First-principles data

Q: What does ωB97M-V/SMD//B3LYP-D4 give for the third intermediate in the aqueous oxidation of the Si-B bond of SiH2(OH)-BH3⁻ (a cluster model of boron-doped silicon) by H2SO5 (3 further explicit waters, etchant at 1 mol/L, its parts already together, multistep oxidation; at this point: adduct)?
A: The Wiberg bond order (WBO) of the silicon–boron bond to the leaving group is 0.36, the net atomic charge of the silicon centre from intrinsic atomic orbitals is 1.23 e and the partial charge on the leaving boron from intrinsic atomic orbital analysis is -0.33 e.